First-principles data

formula	symmetry	functional	largest persistent d-electron local moment in the paramagnet [μ_B]	largest instantaneous d-shell magnetic moment [μ_B]	mass enhancement m*/m
Ru4FeAl5	P4/mmm	PBEsol+DMFT	0.965	1.905	1.570